Calculated properties

Compound	Space group	System	Theory	Remark	Workfunction [eV]
titanium tantalum niobium carbide (TiTa2NbC4)	No. 123	(110) face, 8.8-Å-thick slab	r2SCAN+SOC	-	3.55
calcium nickel silver germanide (CaNiAgGe)	No. 129	(100) face, 3.9-Å-thick slab	DFT-HSE06	-	3.91
scandium titanium boride (Sc2TiB6)	No. 191	(10-10) face, 4.6-Å-thick slab	r2SCAN+D3(BJ)-ATM	-	4.01
iron aluminum silicide (Fe8Al2Si)	No. 12	(100) face, 15.0-Å-thick slab	HISS	doubtful	4.04
VNi3 intermetallic	No. 59	(001) face, 8.7-Å-thick slab	DFT-r2SCAN	-	4.95
HfIrAl2 intermetallic	No. 63	(010) face, 19.1-Å-thick slab	DFT-r2SCAN	-	3.61
SrZn3 intermetallic	No. 166	(11-20) face, 8.6-Å-thick slab	DFT-r2SCAN	-	3.47
AsTe2	No. 164	(0001) face, 10.9-Å-thick slab	DFT-HSE06	-	5.30
tantalum molybdenum sulfide (TaMoS4)	No. 51	2D form, layer number N = 1	r2SCAN+D3(BJ)	-	6.11
Y2RuIn3 intermetallic	No. 194	(10-10) face, 10.0-Å-thick slab	DFT-PBEsol	-	3.47
Y3NiCu2Al3 intermetallic	No. 189	(10-10) face, 18.0-Å-thick slab	rMS-RPBEl	-	2.76
Nb6Mo5Co intermetallic	No. 71	(001) face, 6.7-Å-thick slab	DFT-PBEsol	-	4.81
Y8FeGa2 intermetallic	No. 12	(100) face, 8.5-Å-thick slab	MS0	-	3.05
molybdenum aluminum nitride (MoAlN2)	No. 156	(11-20) face, 9.0-Å-thick slab	r2SCAN+SOC	-	3.70
yttrium aluminum silicide (Y2Al3Si2)	No. 12	(001) face, 6.4-Å-thick slab	DFT-PBEsol	-	3.64
inverse Heusler AlFeMn2	-	(110) face, 6.0-Å-thick slab	DFT-PBEsol	doubtful	4.90